First-principles data

Ta7BiP in P4/nmm; r2SCAN+rVV10; mass per unit volume: 14.99 g/cm³; formation energy with respect to competing phases: 156 meV atom⁻¹; E_coh: 7.31 eV/atom; electronic density of states at the Fermi level N(E_F): 0.89 per eV per atom
MnFeO₃H in #164; r2SCAN+U+rVV10; calculated E_g: 0.93 eV
AlMoO₇P in #166; r2SCAN+rVV10; magnetization M: 0.00 μ_B/atom
La5Th8PuAm in P3m1; r2SCAN; ΔH_f: 0.01 eV/atom
FePd6Au in C2/m, (112) surface; r2SCAN; work function φ: 5.04 eV
Cr₂BeO₄(100) surface in #227; r2SCAN (remark: may be polar); specific surface energy: 2.08 J m-2
MoPt3P5 in Pca21; r2SCAN+rVV10; mass per unit volume: 9.94 g/cm³; formation energy with respect to competing phases: 128 meV atom⁻¹; electronic density of states at the Fermi level N(E_F): 0.18 per eV per atom
Ni2TeS2 in Pbcn; r2SCAN+rVV10; ΔH_f: -0.27 eV/atom
Cu₂AgPO₄ in #13; r2SCAN+rVV10; magnetization M: 0.00 μ_B/atom
NiTmP in #194; r2SCAN; shear modulus μ: 72 GPa; Young modulus: 183 GPa
Hg₂PbF₆(101̄1) surface in #150; r2SCAN; specific surface energy: 0.33 J m-2
Ir₁₈Os₆Ho₈B₅ in #221; r2SCAN; bulk modulus K: 245 GPa
W₂Ca₂O₇ in #88; r2SCAN+U; max. atomic moment: 0.47 μ_B; magnetic polarization J: 0.17 T; min(E_non-FM) − E_FM: 9 meV per magnetic atom
RuTi₂O₅ in #47; r2SCAN+U; volume per atom: 13.9 Å^3/atom
WZn₂O₅ in #19, NM calculation; r2SCAN; mass per unit volume: 5.98 g/cm³; E_coh: 5.11 eV/atom
OsMn₂Tc(110) surface in #123; r2SCAN; specific surface energy: 2.63 J m-2
B3 MgTe, type: rock salt; the RPA on a second structure type (on r2SCAN's orbitals); relative energy ΔE of the NaCl-type structure (RPA): 50 meV atom⁻¹
c-In₂O₃, NM calculation; r2SCAN+rVV10; ΔH_f: -1.91 eV/atom [measured: In2O3 (bixbyite, Ia-3): formation enthalpy -1.92 eV/atom]
Nb₂Be₂O₇(001) surface in #2; PBEsol; specific surface energy: 0.75 J m-2
GaPdMn in #107; r2SCAN; volume per atom: 15.0 Å^3/atom
Fe₃SeS₂ in #189; r2SCAN; volume per atom: 15.9 Å^3/atom
TiZrAu₂O₅ in #1; r2SCAN+U; ΔH_f: -2.35 eV/atom
ScCu₃O₆ in #65; r2SCAN+U; bulk modulus K: 191 GPa
W₂₆S₅₃ in #1; HSE06; calculated smallest direct band-gap energy E_g,dir: 1.73 eV
Fe₄Mn₄Ti₃Zr in #160; r2SCAN; volume per atom: 14.1 Å^3/atom
PdFeAs in #11; r2SCAN; ΔH_f: -0.19 eV/atom
BaYNiO4 in Pnma; r2SCAN+U; mass per unit volume: 6.25 g/cm³; formation energy with respect to competing phases: 23 meV atom⁻¹
MnAg₂CO₂F₆ in #12, start: HSE06; G0W0 from HSE06; QP energy gap E_g from HSE06-based G0W0: 4.88 eV; smallest direct QP gap between same-spin bands from one-shot GW on HSE06: 4.88 eV; CBM spin splitting ΔE_CBM (G₀W₀/HSE06): 0.56 eV; valence band edge spin splitting (HSE06+G0W0): 0.04 eV
CsZr3F13 in P-3m1; r2SCAN; bulk modulus K: 45 GPa
RbSc₃In₃NO₂F₂₀ in #2; r2SCAN; magnetization M: 0.00 μ_B/atom
TaCO4 in P42/mnm; r2SCAN+rVV10; calculated E_g: 3.70 eV
GaCo₂Ge(101̄0) surface in #187; r2SCAN; specific surface energy: 1.13 J m-2